{"formula": "O_i near the a-HfO2/a-InGa3Zn2O8 interface", "case": "0.4 Å into the amorphous InGa3Zn2O8 from interface 2, bonded to 1 Ga + 1 Hf + 1 O at charge 0, bonded to 1 Ga + 2 Hf + 1 Zn at charge -2", "xc": "r2SCAN", "remark": "one site in one model; the glass itself may hold the carrier; the same calculation in HSE06 missed its lab check", "transition level above valence band of amorphous InGa3Zn2O8 (0/-2) [eV]": 0.94}
{"formula": "hydroxylated α-cristobalite SiO2(101) (single silanols, 4.9 OH/nm²)", "case": "band of the O-H stretch of weakly hydrogen-bonded OH bonded to Si (the higher in wavenumber of 2 such; 2 modes per cell) at the reacting site before the step O-SiMe3* + HfCl4 → O-HfCl3* + SiMe3Cl (earlier: SiMe3(NMe2) binds at O-H and loses NMe2 as HNMe2), 1.6 nm² cell", "xc": "r2SCAN+rVV10", "remark": "not checked against measurements", "infrared intensity (per cell, field normal to the surface) [km/mol]": 2.1}